DFT results

Crystal & Space group & Case & Method & Remark & Density of states within about 0.2 eV of the Fermi level [states/eV per atom] \\
\hline
Sc$_2$NiGa & P4/mmm & (110) slab, 6.8 Å slab & r²SCAN & doubtful & 0.648 \\